Within PBE+D3(BJ), the neutral V(B) defect in zincblende boron phosphide [F-43m] (phosphorus-rich, 54 atoms/cell) (remark: doubtful: it includes the strain energy of another functional's geometry) is found to have a ΔE_f of 2.9 eV.
The neutral Si(C) defect in Ge3Si2C [P3m1] (24-atom host supercell, chemical potentials taken from the elemental phases) was studied in LAK (remark: doubtful: it includes the strain energy of another functional's geometry), where its ΔE_f equals -2.1 eV.
A neutral Al vacancy (site 2 of 2) in InAl2BP4 [P3m1] (32-atom cell, from the pure elements) was studied in r2SCAN, where its ΔE_f equals 4.2 eV.
Within PBEsol, the neutral N(i) defect in face-centered cubic silver (27-atom host supercell, chemical potentials taken from the elemental phases) is found to have a ΔE_f of 3.1 eV.
Within PBEsol, the neutral V(Nb) defect in TaNbC2 [R-3m] (28-atom host supercell, chemical potentials taken from the elemental phases) is found to have a ΔE_f of 4.5 eV.
A neutral N vacancy (next to 6 Mo) in TiMo3N4 [P63/mmc] (32-atom cell, from the pure elements) was studied in PET-OMat-S (machine-learned potential), where its ΔE_f equals 1.9 eV.
The neutral V(La) defect in LaPt2Si [R-3m] (32-atom host supercell, chemical potentials taken from the elemental phases) was studied in PBEsol, where its ΔE_f equals 4.6 eV.
Within PBE, the neutral Ge(i) defect in PbGe7 [P3m1] (germanium-rich, 32 atoms/cell) is found to have a ΔE_f of 0.8 eV.
Within MACE-MPA-0 (machine-learned potential), the neutral V(Ni) defect in Co3NiSi4 [R3] (32-atom host supercell, chemical potentials taken from the elemental phases) is found to have a ΔE_f of 1.3 eV.
The neutral V(Cu) defect (next to 1 Br, 3 Cl and 1 Cu) in Cu2ClBr [P2_13] (32-atom host supercell, chemical potentials taken from the elemental phases) was studied in PBEsol (remark: doubtful: it includes the strain energy of another functional's geometry), where its ΔE_f equals -0.6 eV.
The neutral V(Zr) defect in ZrTiGe2O8 [Immm] (48-atom host supercell, chemical potentials taken from the elemental phases) was studied in r2SCAN (remark: doubtful), where its ΔE_f equals 16.7 eV.
Within r2SCAN+rVV10, the neutral V(Ti) defect in TiPtSe2Te2 [Pm] (24-atom host supercell, chemical potentials taken from the elemental phases) (remark: doubtful: it includes the strain energy of another functional's geometry) is found to have a ΔE_f of 3.9 eV.
Within PBE+D3, the neutral V(O) defect (site 2 of 3) in SnSi2O6 [C2] (36-atom host supercell, chemical potentials taken from the elemental phases) is found to have a ΔE_f of 5.1 eV.
The neutral V(Rh) defect (next to 10 Pt and 2 Rh) in Pt5Rh3 [I4/mmm] (platinum-rich, 32 atoms/cell) was studied in r2SCAN, where its ΔE_f equals 0.8 eV.
A neutral Ge vacancy in HfGeO4 [Cmmm] (24-atom cell, from the pure elements) was studied in MACE-MPA-0+D3(BJ) (machine-learned potential), where its ΔE_f equals 10.7 eV.
The neutral V(Ga) defect in ScInGaN3 [Imm2] (-2.4% biaxial strain in the (001) plane ({001} in the parent tetragonal cell), 30-atom supercell, referenced to the pure elements) was studied in LDA (remark: doubtful: it includes the strain energy of another functional's geometry), where its ΔE_f equals 7.6 eV.
Within TPSS, the neutral Hf(Ti) defect in a sheet of HfTiS4 (36-atom host supercell, chemical potentials taken from the elemental phases) (remark: doubtful: it includes the strain energy of another functional's geometry) is found to have a ΔE_f of -0.9 eV.
The neutral Ga(Li) defect (8-fold site) in Li2Ga [Cmcm] (gallium-rich, 36 atoms/cell) was studied in r2SCAN, where its ΔE_f equals -0.3 eV.
A neutral O interstitial in alpha-Bi2SeO5 [Aem2] (32-atom cell, from the pure elements) was studied in PBE+D3(BJ), where its ΔE_f equals -0.3 eV.
Within MACE-MPA-0 (machine-learned potential), the neutral Zr(Si) defect in ZrCuSiAs [P4/nmm] (32-atom host supercell, chemical potentials taken from the elemental phases) is found to have a ΔE_f of 2.2 eV.
Within r2SCAN+D3(BJ), the neutral Li(i) defect in gallium nitride (GaN) [P6_3mc] (+4.5% biaxial (0001) strain, 36-atom supercell, N-rich conditions) (remark: doubtful: it includes the strain energy of another functional's geometry) is found to have a ΔE_f of 1.4 eV.
Within PBEsol, the neutral Ti(Si) defect (site 2 of 2) in TiSiC2 [P3m1] (-1.5% biaxial epitaxial strain on (0001) (ordered-phase indexing), 32-atom simulation cell, elemental phases as reference) is found to have a ΔE_f of 0.7 eV.
Within MACE-MPA-0 (machine-learned potential), the neutral N(i) defect in TiNbCN [R3m] (28-atom host supercell, chemical potentials taken from the elemental phases) is found to have a ΔE_f of 2.5 eV.
Within PBE, the neutral Se(W) defect in WMoSe2S2 [P-6m2] (24-atom host supercell, chemical potentials taken from the elemental phases) (remark: doubtful: it includes the strain energy of another functional's geometry) is found to have a ΔE_f of 6.1 eV.